First-principles data

[r²SCAN on HSE06 geometries] HfZrO4 (Pc), Rh on Hf's site, polar orthorhombic phase, Hf and Zr in alternate (001) planes, charge 0, spin 1/2, about C1 symmetry, nucleus: Zr with 7 O at 2.08 to 2.30 Å, 3.65 Å from the atom with the most spin (remark: hardly checked against measurements for such a metal; the isotropic part is numerically unsure by about 3 MHz; the isotropic part lacks core polarization; in a test radical the isotropic part was over 25% off the all-electron value): isotropic ⁹¹Zr hyperfine coupling a = -6.43 MHz
[r²SCAN on r²SCAN+rVV10 geometries] P-doped silica glass (PSG, atomic P/Si = 1/8, Si32P4O74 supercell), reaction P=O + H2 → P(H)-OH of one molecule with one P=O bond, at one 1.46 Å P=O bond of the attacked PO4 unit, selected for low transition-state energy, the doubly bonded O bound to 1 P (remark: barely checked against measurements; the glass is a bond-switching model; other bonds change too; probably about 0.2 eV too low, to judge by coupled cluster on molecules; the highest of 2 saddles): transition-state energy (relative to the free gas and the empty glass) = 1.72 eV, activation barrier (from the molecule's lowest state beside the bond) = 1.66 eV
[r²SCAN molecular dynamics] InP (F-43m), In recoil, [0.34 0.92 -1] knock-on in a 144-atom cell at 0 K, 4-fold coordinated by P, launched 49° from the vector to a bonded neighbour, initial line of flight passing 1.0 Å from the In atom 4.0 Å ahead (remark: not checked against measurements): energy stored in the relaxed damage (after a recoil of 14.3 eV) = 5.48 eV
[LDA on PBEsol geometries] Co2Si (Pnma), randomly distributed Co vacancies, 5% Co-site defects, equivalent to 3.1 in every 100 lattice sites, spins initialized ferromagnetically (remark: any ferromagnetism of this host is weak, and may not be real): density of states at the Fermi level = 1.0 states/(eV atom)
[LC-ωPBE-D3(BJ)/SMD//B3LYP-D4 with no outer waters] aqueous conversion of [Al(C9H6NO)(H2O)4]²⁺ (octahedral, singlet, ligand bound by 1 phenolic O and 1 ring N) to [Al(C9H7NO)(OH)(H2O)4]²⁺ (octahedral, singlet, ligand bound by 1 phenolic O, protonated at ring N), balanced by liquid water; ligand, in any protonation state: 8-hydroxyquinolinate (remark: not checked against measurements): standard Gibbs energy change at 25 °C = 13.4 kJ/mol
[rev-vdW-DF2] reaction CH3NCH2* → CH3NCH* + H* on Al-terminated D023-ZrAl3(110): C-H distance in the transition state (breaking bond) = 1.59 Å, magnitude of the transition state's imaginary frequency (rigid slab) = 798 cm-1, net Bader charge on the adsorbate in the transition state = -1.87 e, zero-point correction to the forward barrier = -0.16 eV
[DFT-r2SCAN] Mo (Im-3m), Ni_Mo-O_i pair, supercell, N_sites = 108 (remark: not checked against measurements; the interaction reaches far, so further shells and periodic images may matter; only an order of magnitude, with no vibrational entropy): log10 of the equilibrium pairing constant (the pairs' concentration over the product of the lone atoms', all per host atom, in dilute solution at 100 °C) = 16.1, log10 of the equilibrium pairing constant (the pairs' concentration over the product of the lone atoms', all per host atom, in dilute solution at 400 °C) = 9.0
[PW6B95-D3(BJ)//ωB97X-D3(BJ)] product complex of the gas-phase abstraction Cu(iPr-amd) + NH2 → Cu(CH3CH(CH3)NC(CH3)NC(CH3)CH3) + NH3, doublet; iPr-amd: N,N'-diisopropylacetamidinate (remark: not checked against measurements): enthalpy at 298 K relative to the separated reactants = -217.3 kJ/mol
[LAK on r²SCAN geometries] 4H-SiC:Tl (P63mc, [Tl] = 3.0×10²¹ cm⁻³, 6.25% of C sites), periodically repeated neutral dopants, h site coordinated by 4 Si, r2SCAN lattice constants of the pristine host, site symmetry 3m, no SOC (remark: not checked against measurements; the structure may be peculiar to so small a cell; another form is close in energy, and other methods may prefer it; the conduction band edge is ill-defined): shift on doping of the lowest level into which the conduction band edge splits = -3.115 eV, spectral weight of the lowest level into which the conduction band edge splits = 10 %, shift on doping of the second-lowest level into which the conduction band edge splits = -0.142 eV, spectral weight of the second-lowest level into which the conduction band edge splits = 13 %, shift on doping of the third-lowest level into which the conduction band edge splits = 0.256 eV, spectral weight of the third-lowest level into which the conduction band edge splits = 36 %
[rev-vdW-DF2] bare ZnO(10-10) in the wurtzite structure, ordered monolayer of the thiol C11H25NS (R-SH → RS* + H*, R = 11-aminoundecyl, H* on a surface anion), molecular coverage 4.47 nm⁻², 3 per periodic cell (remark: this kind of calculation missed its lab check): monolayer thickness (from the uncoated surface's top atom to the molecules', not counting H) = 13.7 Å
[DFT-PBEsol] polar orthorhombic (Pca21) HfO2 with Ca on 3.12% of the cation sites and Mo on 3.12% of the cation sites, stress-free, one quasi-random Hf30CaMoO64 cell, single domain, axis 1 the long one and 3 along the polarization as counted from fluorite (remark: not checked against measurements): piezoelectric constant e33 = -1.39 C/m², piezoelectric constant e31 = -2.00 C/m², piezoelectric constant e32 = -1.53 C/m², piezoelectric constant e15 = -0.27 C/m², piezoelectric constant e24 = 0.71 C/m²
[RPBE//r²SCAN+rVV10] Si(100)-(2×1), with one H on each dimer atom, reaction Si-H* + GeBr4 → Si-GeBr3* + HBr (ligand exchange on a hydrogen-ended surface), 1.18 nm² cell (remark: not checked against measurements): adsorption energy before reaction (negative if bound) = 0.37 eV, reaction energy (from the separated reactants to the separated products) = 0.42 eV, reaction energy (from the separated reactants to the adsorbed products, before desorption) = 0.43 eV, desorption energy of the gaseous product = -0.01 eV
[DFT-r2SCAN] Al3Hf (I4/mmm), free-standing 1.17 nm thick (112) film, D022 structure, 5 atomic layers: density of states at the Fermi level = 0.383 states/(eV atom)
[r²SCAN on HSE06 geometries] 4H-SiC (P6_3mc), Os atom occupying a Si lattice site, 4H polytype, charge +1, spin 1/2, on the quasi-cubic site of Si, about Cs symmetry, nucleus: Si with 4 C at 1.87 to 1.91 Å, 3.11 Å from the atom with the most spin, mean of 4 alike: net spin on the atom (in its Voronoi cell) = 0.019 electrons
[RPBE on r²SCAN geometries] MoP (P-6m2), Nb migration by the vacancy mechanism, on Mo's site, paired with a vacancy of Mo (remark: the same calculation in r2SCAN missed its lab check; a structure wasn't relaxed in its final electronic state): activation energy of diffusion at a fixed vacancy concentration = 3.89 eV
[r²SCAN with half a core hole] amorphous In-Ga-Zn oxide (In:Ga:Zn = 1:4:1), O atom (neighbours Ga at 1.85 Å (which has 4 O), Zn at 1.89 Å (4 O), In at 2.05 Å (5 O); 3.82 Å from the defect) at an O vacancy (charge +2; the missing O was bonded to 1 In and 2 Ga; nearest metals Ga at 1.7 Å, Ga at 2.1 Å, In at 2.8 Å, Zn at 3.0 Å and Ga at 3.4 Å), 1 eV broadening, energy scale calibrated to ZnO's measured peak (remark: not checked against measurements; a learned potential made the glass): peak cross-section of the O K-edge absorption (1st of 5 peaks) = 0.82 Mb, peak cross-section of the O K-edge absorption (2nd of 5 peaks) = 0.70 Mb, peak cross-section of the O K-edge absorption (3rd of 5 peaks) = 0.76 Mb, peak cross-section of the O K-edge absorption (4th of 5 peaks) = 0.85 Mb, peak cross-section of the O K-edge absorption (5th of 5 peaks) = 0.48 Mb